Computed values

crystal  system  method  remark  result
a-Si3N4 with 4.3 NH2/nm² and 4.3 NH/nm²  MoOF4 adsorbed on a full inhibitor layer of acetic acid (bound by AcOH + NH2* → C2H3O2* + NH3; 4.3 per nm²), 1.16 nm² cell, gas at 10 Pa  transition-state theory on r2SCAN+rVV10  not checked against measurements; one patch of a glass that a learned potential made; the slab has a lower form; with estimated vibrations  lg θeq for molecular adsorption at 400 °C, with no reactions considered -2.9
amorphous SiO2 surface with an OH density of 4.1 nm⁻²  Mo(CO)6 adsorbed on a full inhibitor layer of 1,3-dimethylimidazol-2-ylidene (bound by IMe + H* → C5H9N2*; 0.7 per nm²), 1.45 nm² cell, gas at 10 Pa  transition-state theory on r2SCAN+rVV10  not checked against measurements; one patch of a glass that a learned potential made; the slab has a lower form; with estimated vibrations  lg θeq for molecular adsorption at 250 °C, with no reactions considered -7.0
pristine W(110)  HfCl4 adsorbed on a full inhibitor layer of iodoethane (bound by EtI → C2H4* + I* + ½ H2; 2.7 per nm²), 1.48 nm² cell, gas at 10 Pa  transition-state theory on rev-vdW-DF2//r2SCAN+rVV10  not checked against measurements; with estimated vibrations  lg θeq for molecular adsorption at 250 °C, with no reactions considered -9.1
bare Ru(0001)  tetrakis(ethylmethylamido)hafnium adsorbed on a full inhibitor layer of bis(dimethylamino)dimethylsilane (bound by SiMe2(NMe2)2 → SiC6H17N2* + ½ H2; 1.9 per nm²), 1.57 nm² cell, gas at 10 Pa  transition-state theory on optB88-vdW//r2SCAN+rVV10  not checked against measurements; with estimated vibrations  lg θeq for molecular adsorption at 250 °C, with no reactions considered -7.3